{"compound": "HgScCsF6", "space_group": "P312", "system": "neutral H at an interstitial site, 27-atom cell, chemical potentials of the pure elements", "method": "MACE-MPA-0 (machine-learned potential)", "formation energy [eV]": -0.15}
{"compound": "HgGa4As4S", "space_group": "R3m", "system": "(11-20) surface, 4.0 Å film", "method": "PBEsol", "remark": "doubtful: the cells may differ in a second way, such as a distortion that only some of them made, so their differences needn't come from the stated change", "ionization energy [eV]": 5.39}
{"compound": "NiMn3Ba4As4N2", "space_group": "P1", "method": "PBEsol", "remark": "doubtful", "volume [Å³/atom]": 20.5}
{"compound": "CuAl2O4", "space_group": "I41/amd", "system": "Ge substituting for Al, 1 in 8", "method": "SevenNet-l3i5 (machine-learned potential)", "substitution energy [eV]": 2.97}
{"compound": "Ga8Rh5IrLa4Mg2", "space_group": "Fmm2", "method": "r²SCAN", "volume [Å³/atom]": 19.6}
{"compound": "TaTlRa2O6", "space_group": "Fm-3m", "method": "r2SCAN+D3(BJ)-ATM", "calculated widest gap near the Fermi level [eV]": 2.663, "calculated gap between filled and empty levels [eV]": 2.663}
{"compound": "AlKFr2Cl6", "space_group": "Fm-3m", "system": "(110) slab, 7.5 Å thick film", "method": "GAM", "electron affinity [eV]": 2.14}
{"compound": "MoNbN", "space_group": "P3m1", "method": "HSE06", "calculated band gap [eV]": 0.00}